DFT results

[PBEsol] Ga3Re [P42/mnm]: unit-cell edge length a = 6.467 Å, lattice constant c = 7.006 Å, volumetric mass density = 8.964 g cm⁻³, average distance from each atom to its closest neighbor = 2.495 Å, minimum distance between any two atoms = 2.491 Å
[PBEsol+U] ZnBeTe2 [Pna21], (0 1 0) surface plane, 16.5 Å film: E_vac − E_VBM = 5.3 eV